Computed values

Within r²SCAN + spin-orbit coupling, mobile holes (h⁺) in TlInS2-III (remark: The undoped crystal's own electrons and holes change the coefficient by 10 μV/K or more up to 10¹⁸ per cm³ at 600 K and up to 10¹⁹ at 900 K, and the second set's often at heavier doping and lower temperature too. Those values hang on the gap, and on giving electrons and holes the same relaxation time. r2SCAN usually makes a gap too narrow. HSE06 gives these bands a gap of 0.82 eV) is found to have a largest ratio of power factor to scattering time at 900 K with a thermopower of at least 100 μV/K in magnitude of 28 ×10¹⁰ W/(m K² s).

Within r2SCAN, Ir-193 Moessbauer spectrometry of V11Ir (Immm, no. 71) is found to have an iridium quadrupole splitting Δ of 0.16 mm/s.

NiRu2Pt (Pmm2) was studied in r2SCAN, where its EFG tensor eigenvalue Vzz for Pt equals -5.27 ×10²¹ V/m² and its EFG asymmetry (Pt) equals 0.42.

Within r²SCAN+rVV10, Au-197 Moessbauer spectrometry of Rb6Au2OCl2 (C2/m, no. 12) is found to have a gold quadrupole splitting Δ of -0.36 mm/s, an EFG tensor eigenvalue Vzz for Au of -3.19 ×10²¹ V/m² and an EFG asymmetry (Au) of 0.56.